DFT results

Calculations on gas-phase ligand exchange between TiHF3 and BH3 to form TiH2F2 and BH2F with ωB97X-D3(BJ) yield a reaction entropy at 298 K and 1 bar of 17.5 J/(mol K) and a zero-point contribution to the reaction enthalpy of -0.9 kJ/mol.
With ωB97X-D3(BJ), we obtain for the gas-phase ligand exchange HfH3I + BH3 → HfH4 + BH2I a reaction entropy at 298 K and 1 bar of -1.4 J/(mol K) and a zero-point contribution to the reaction enthalpy of -3.8 kJ/mol.
With ωB97X-D3(BJ), we obtain for the gas-phase ligand exchange Cu(iPr-amd) + SiH2I2 → CuI + SiH2IN(C(CH3)(NCH(CH3)2))(CH(CH3)2) (iPr-amd: N,N'-diisopropylacetamidinate) a reaction entropy at 298 K and 1 bar of -20.9 J/(mol K) and a zero-point contribution to the reaction enthalpy of 7.4 kJ/mol.
Calculations on the gas-phase protolysis Ru(EtCp)(dmpd) + HI → Ru(dmpd)I + EtCpH (EtCpH: 1-ethylcyclopentadiene, dmpd: 2,4-dimethylpentadienyl) with ωB97X-D3(BJ) yield a reaction entropy at 298 K and 1 bar of 59.9 J/(mol K) and a zero-point contribution to the reaction enthalpy of 8.6 kJ/mol.
Calculations on the gas-phase protolysis Ti(N(CH3)2)2Cl2 + HI → Ti(N(CH3)2)2ClI + HCl with ωB97X-D3(BJ) yield a reaction entropy at 298 K and 1 bar of -6.3 J/(mol K) and a zero-point contribution to the reaction enthalpy of 2.7 kJ/mol.
Calculations on the gas-phase reaction Hf(CH3O)(MeCp)2(CH3) + cyclo[OSiH2OSiH2OSiH2] → Hf(OSiH2OSiH2OSiH2OCH3)(MeCp)2(CH3) (second reactant: a molecular model of a siloxane ring of three Si; surface modeled: silica) with ωB97X-D3(BJ) yield a reaction entropy at 298 K and 1 bar of -168.1 J/(mol K) and a zero-point contribution to the reaction enthalpy of 5.0 kJ/mol.
With ωB97X-D3(BJ), we obtain for the gas-phase ligand exchange InF3 + In(CH3)3 → In(CH3)F2 + In(CH3)2F a reaction entropy at 298 K and 1 bar of 6.1 J/(mol K) and a zero-point contribution to the reaction enthalpy of 3.6 kJ/mol.
Calculations on the gas-phase proton-transfer reaction Ga(C2H5)(OH)2 + H2O → Ga(OH)3 + C2H6 with ωB97X-D3(BJ) yield a reaction entropy at 298 K and 1 bar of -11.2 J/(mol K) and a zero-point contribution to the reaction enthalpy of 5.5 kJ/mol.
Calculations on the homogeneous gas reaction MoCl5 + GeH2 → Mo(GeH2Cl)Cl4 (bond insertion) with ωB97X-D3(BJ) (remark: the bond is only partly broken in the product) yield a reaction entropy at 298 K and 1 bar of -165.5 J/(mol K) and a zero-point contribution to the reaction enthalpy of 15.4 kJ/mol.
Calculations on the gas-phase proton-transfer reaction TiH3I + H2 → TiH4 + HI with ωB97X-D3(BJ) yield a reaction entropy at 298 K and 1 bar of 7.6 J/(mol K) and a zero-point contribution to the reaction enthalpy of -0.8 kJ/mol.
Calculations on gas-phase ligand exchange between GeH3Cl and BH3 to form GeH4 and BH2Cl with ωB97X-D3(BJ) yield a reaction entropy at 298 K and 1 bar of -0.4 J/(mol K) and a zero-point contribution to the reaction enthalpy of 0.2 kJ/mol.
With ωB97X-D3(BJ), we obtain for the gas-phase oxidative addition Pt(acac)2 + CH4 → PtH(acac)2(CH3) (acac: acetylacetonate) a reaction entropy at 298 K and 1 bar of -120.4 J/(mol K) and a zero-point contribution to the reaction enthalpy of 3.9 kJ/mol.
With PBE0-D3(BJ), we obtain for the gas-phase reaction TaH(OMe)4 → Ta(OMe)3 + MeOH (remark: not checked against measurements) a reaction entropy at 298 K and 1 bar of 193 J/(mol K).
Calculations on the gas-phase ligand exchange Ni(CH2CHCH2)Cp + In(CH3)3 → Ni(CH3)Cp + In(CH2CHCH2)(CH3)2 with ωB97X-D3(BJ) yield a reaction entropy at 298 K and 1 bar of 43.2 J/(mol K) and a zero-point contribution to the reaction enthalpy of -4.7 kJ/mol.
Calculations on the homogeneous gas-phase silylation step GeH4 + SiH2Cl2 → GeH3SiHCl2 + H2 with ωB97X-D3(BJ) yield a reaction entropy at 298 K and 1 bar of -9.8 J/(mol K) and a zero-point contribution to the reaction enthalpy of -11.5 kJ/mol.
Calculations on the gas-phase reaction C6H5NH2 + SiCl(OSiH3)3 → HCl + Si(OSiH3)3(NHC6H5) (second reactant: a molecular model of a chloride; surface modeled: silica) with ωB97X-D3(BJ) yield a reaction entropy at 298 K and 1 bar of -46.1 J/(mol K).